r2SCAN with HSE06 band edges gives v_O in Cu1 Mg1 O4 V1 in Cmcm (site 8g at 0.25 0.02 0.25) (remark: further charges may be stable) a (2+/0) defect level above the top of the valence band of 1.48 eV and a (2+/0) defect level below the bottom of the conduction band of 1.16 eV.

r2SCAN gives the (0001) surface of Rb2ZrF6 in P-3m1 (ending in Rb over 3 F, from the bulk band edges) an E_vac − E_VBM of 8.52 eV.

HSE06 gives Si on Al's site next to Si on Al's site in wurtzite AlN in P63mc an association energy (E_F at the VBM, positive means attraction) of -0.63 eV, an association energy (E_F at midgap, positive means attraction) of -0.63 eV, an association energy (E_F at the CBM, positive means attraction) of 0.69 eV and an association energy (neutral defects, positive means attraction) of 0.93 eV.

r2SCAN predicts that an isolated Sr solute atom in gamma′-Cu3Al (remark: it replaces Al) has a solution energy at the solubility limit of 3.21 eV and a solute-induced volume change of 19.5 Å³ per solute atom.

r2SCAN predicts that V_Zn in zinc-blende ZnSe in F-43m has a (0/−) defect level above the top of the valence band of 0.21 eV and a (−/2−) defect level above the top of the valence band of 0.47 eV.

r2SCAN on a learned potential's paths gives Sr migration by the vacancy mechanism in SrZrO3 in Pnma (charge: 2, path: the easiest) a migration energy of 3.31 eV.

r2SCAN+rVV10 with HSE06 band edges gives interstitial In in In2Se3 in Cc a (+/0) defect level above the top of the valence band of 1.46 eV and a (+/0) defect level below the bottom of the conduction band of 0.02 eV.

r2SCAN+rVV10 with HSE06 band edges predicts that V_Te in Bi2 Ge1 Te4 in R-3m (site 6c at 0 0 0.13, in the growth that favours it most) (remark: further charges may be stable) has a formation energy (charge +2, Fermi level at VBM) of 0.49 eV, a formation energy (charge +1, Fermi level at VBM) of 1.21 eV, a formation energy (charge 0, Fermi level at VBM) of 1.60 eV, a formation energy (charge -1, Fermi level at VBM) of 2.35 eV and a formation energy (charge -2, Fermi level at VBM) of 2.67 eV.